scalar-relativistic r2SCAN gives an isolated system of one neutral indium atom and one neutral bismuth atom (sign convention: + for a positive Bi end, state: lowest found) a dipole moment (0.4 Å apart) of -1.39 D, a dipole moment (0.45 Å apart) of 3.65 D, a dipole moment (0.5 Å apart) of 3.23 D, a dipole moment (0.6 Å apart) of 1.40 D, a dipole moment (0.7 Å apart) of 0.56 D and a dipole moment (0.8 Å apart) of 1.44 D.
PBE0-D3(BJ) gives gaseous Al(CF3)Cl2 a dipole moment of 1.18 D, a HOMO energy of -9.38 eV, a calculated HOMO-LUMO gap of 7.57 eV, a zero-point energy of 44.4 kJ/mol, a standard entropy at 298 K of 394 J/(mol K) and a harmonic wavenumber of the strongest infrared band of 1085 cm-1.
ωB97M-V without VV10//ωB97X-D3(BJ) gives gaseous Mo(OAc)3 (name: tris(acetato)molybdenum) a dipole moment of 0.18 D.
scalar-relativistic r2SCAN gives an isolated system of one neutral nitrogen atom and one neutral magnesium atom (sign convention: + for a positive Mg end, state: lowest found) a dipole moment (1.3 Å apart) of 5.43 D, a dipole moment (1.4 Å apart) of 2.76 D, a dipole moment (1.5 Å apart) of 3.22 D, a dipole moment (1.6 Å apart) of 3.59 D, a dipole moment (1.8 Å apart) of 4.11 D and a dipole moment (2 Å apart) of 2.26 D.
ωB97X-D3(BJ) gives gaseous IrH2(EtCp)(CO) a dipole moment of 3.47 D.
PBE0-D3(BJ) predicts that gaseous [Ga(NMe2)3]2 has a dipole moment of 0.77 D, a HOMO energy of -5.46 eV, a calculated HOMO-LUMO gap of 5.14 eV, a zero-point energy of 1299.5 kJ/mol, a standard entropy at 298 K of 789 J/(mol K) and a harmonic wavenumber of the strongest infrared band of 2936 cm-1.
ωB97M-V without VV10//ωB97X-D3(BJ) gives gaseous ZnMe(OCH2CF3) (name: methyl(2,2,2-trifluoroethoxo)zinc) a dipole moment of 1.63 D.
scalar-relativistic r2SCAN predicts that an isolated system of one neutral niobium atom and one neutral rhenium atom (sign convention: + for a positive Re end, state: lowest found) has a dipole moment (1.4 Å apart) of -2.10 D, a dipole moment (1.5 Å apart) of -2.48 D, a dipole moment (1.6 Å apart) of -2.88 D, a dipole moment (1.8 Å apart) of -2.96 D and a dipole moment (2 Å apart) of -2.56 D.